Simulation summary

- wurtzite gallium mononitride (P63mc), interstitial Pt atom, charge +1, spin 1/2, about C1 symmetry, nucleus: Ga with 4 N at 1.92 to 1.98 Å and 1 Pt at 2.65 Å, 2.65 Å from the atom with the most spin: DD-PBE0 on HSE06 geometries (remark: the sign means little, as η is near 1) ⁶⁹Ga quadrupolar coupling constant C_Q 17.9 MHz
- H diffusion along the coincidence interface of Mo(110) with N-terminated wurtzite AlN(000-1), lattices matched 6:5 by surface cells, in-plane rotation 19.5°, AlN lattice strained to fit by 1.4% and -0.6%: DFT-r2SCAN (remark: this method missed its lab check; an idealized interface) relative energy of substitutional H, referenced to the most stable H state there 0.26 eV, relative energy of interstitial H, referenced to the most stable H state there 0.00 eV
- zinc blende ZnS (F-43m), interstitial N atom, under the most favourable growth conditions for the dopant, Δμ_N = -1.03 eV relative to the elemental phase: r²SCAN with HSE06 band edges (remark: a lower state may be missing; an unsure finite-size correction; not checked against measurements) defect formation energy at the valence band maximum (q = +3) 4.43 eV, defect formation energy at the valence band maximum (q = -3) 14.62 eV
- wet chemical oxidation of the Si-Ge bond in SiGe (cluster model SiH(GeH3)2-GeH3) by ClO⁻ in water, multistep oxidation in 1 M etchant with 3 extra explicit solvent waters: PBE0-D3(BJ)/SMD//B3LYP-D4 (remark: this method missed its lab check; only the oxidant's O transfer was searched, and its Cl transfer may be much faster; ωB97M-V's barriers for Ge and SiGe are far above those from measured etch rates) Gibbs free energy barrier at 25 °C (largest rise from the reactants or any preceding minimum) 58.1 kJ mol⁻¹, base-10 logarithm of the per-bond Eyring rate in s⁻¹ at 25 °C and an etchant concentration of 1 mol L⁻¹ 2.6
- COH(a) → CO(a) + H(a) on the Pt(111) facet: rev-vdW-DF2 d(O–H) at the transition state for the bond being cleaved 1.31 Å, ν‡ (magnitude of the imaginary frequency, fixed slab) 1570 cm-1, Bader charge on the adsorbate in the transition state (net) -0.03 e, zero-point energy correction to the forward activation energy -0.17 eV
- zinc blende gallium(III) antimonide, complex of a Sb vacancy and an interstitial H atom, charge 0, Cs symmetry, local vibrational mode: the 3rd highest of 3, a bend or wag of H across its bond to Ga: DFT-r2SCAN H→D isotope shift of the defect's harmonic vibrational frequency -135.7 cm-1, H/D wavenumber ratio in the harmonic approximation on deuteration of the defect 1.397
- gaseous SeH(NHtBu), name: (tert-butylamido)hydridoselenium: B2GP-PLYP-D3(BJ)//ωB97X-D3(BJ) (remark: not checked against measurements; the ion is at best metastable) adiabatic ionisation potential (AIP) 7.65 eV
- zinc blende Si0.5Ge0.5 (F-43m), complex of P replacing Ge and Sb replacing Si, an ordered alloy, charge +1, spin 1/2, about C3v symmetry, nucleus: Ge with 3 Si at 2.38 to 2.39 Å and 1 Sb at 2.61 Å, 4.43 Å from the atom with the most spin, mean of 3 alike: PBEsol on HSE06 geometries spin-up minus spin-down electron count in the atom's Voronoi cell 0.040 electrons